MgMnNi4Au2N2 (I4/mmm), -1% (100) biaxial strain by DFT-LDA (remark: not the ground state) => D(E) averaged from about 0.2 eV below to about 0.2 eV above E_F 0.569 states/eV per atom, spin polarization near the Fermi level -5.29 %, maximum atom-resolved spin moment 2.975 μ_B
Zn3Ga3Te2SeI3 (P31m) by rVV10 => theoretical E_g (direct) 0.482 eV